Simulation summary

FePt<sub>3</sub>Ni<sub>2</sub> (#47) by MACE-MPA-0 (machine-learned potential) → volume 13.6 Å³ per atom
iron sesquisulfide (#167), under uniaxial strain of -3% in the [0001] direction by DFT (PBEsol) → lattice constant a 5.807 Å, lattice constant c 13.30 Å, density 5.331 g/cm³, mean distance to the nearest neighbour 2.206 Å, shortest distance from S to its first shell of neighbours 2.206 Å, longest distance from S to its first shell of neighbours 2.229 Å [lab value: unstrained Fe2S3 (phase not stated): density 4.3 g/cm³ (given as specific gravity)]
Cu<sub>2</sub>NiF<sub>4</sub> (#74) by PBE+U → largest spin moment on one atom 1.830 μB
HfWMo2N4 (#12), +3% biaxial strain in the (001) plane by DFT (r2SCAN) → longest distance from W to its first shell of neighbours 2.248 Å, strain normal to the (001) plane -1.736 %